Compound; Symmetry; Case; Method; Remark; Result
Ag2 Ni1 Sn2; P-6m2, No. 187; in the NiCu2Sn2 lattice; hybrid DFT (HSE06); -; density of states within about 0.2 eV of the Fermi level 0.185 states/eV per atom
Al1 Ga3 N6 Sc2; Cmmm, No. 65; -; PET-OMAD-S (machine-learned potential); without LO-TO splitting; top optical phonon 723 cm⁻¹
Al6 N5 P1; P31m, No. 157; (0001) biaxial strain, ε = +2.4%; DFT-PBEsol; without LO-TO splitting; top optical phonon 682 cm⁻¹
Hg1 Na2 Se2; I4/mmm, No. 139; (001) biaxial strain, ε = +1.6%; DFT-PBEsol; -; volume 29.9 Å³ per atom
Ba2 Cu2 In1; Immm, No. 71; -; PET-OMat-S (machine-learned potential); doubtful: it relaxed to a cell whose proportions differ from the given one's by over 8%; lowest optical phonon at the zone centre (negative if imaginary) 26.33 cm⁻¹
Hf2SnSb3; P-4m2; -; DFT (r2SCAN); -; "lattice constant a 4.060 Å; lattice constant c 8.662 Å; density 9.781 g/cm³; mean distance to the nearest neighbour 2.965 Å; shortest distance from Sn to its first shell of neighbours 2.871 Å; longest distance from Sn to its first shell of neighbours 3.071 Å"
C5 Nb1 Si3 Ta1; P3m1, No. 156; pressure: 6 GPa; DFT (r2SCAN); -; volume 11.6 Å³ per atom
Ga1 In1 Sr1 Zn2; I4mm, No. 107; -; DFT-PBEsol; -; "resistivity times mean free path, ρλ (in the basal plane) 14.25 10⁻¹⁶ Ω m²; resistivity times mean free path, ρλ (along c) 12.74 10⁻¹⁶ Ω m²; Poisson's ratio (Hill average) 0.302; longitudinal speed of sound in a polycrystal 3.765 km/s; transverse speed of sound in a polycrystal 2.007 km/s; elastic Debye temperature 240.0 K"
ZrTaW8; P-1; -; hybrid DFT (HSE06); -; calculated band gap 0.00 eV
Hg1 Sb4 Sn2 Zn1; I-4, No. 82; +3% shear, axes [110] and [001]; PET-OMat-S (machine-learned potential); -; lowest optical phonon at the zone centre (negative if imaginary) 30.80 cm⁻¹
Ti3BC3; P4/mmm; -; DFT-PBEsol; -; volume 9.7 Å³ per atom
Ge1 Ir1 Ti1; P-6m2, No. 187; -; hybrid DFT (HSE06); -; "density of states within about 0.2 eV of the Fermi level 0.521 states/eV per atom; mean Fermi velocity 5.397 10⁵ m/s"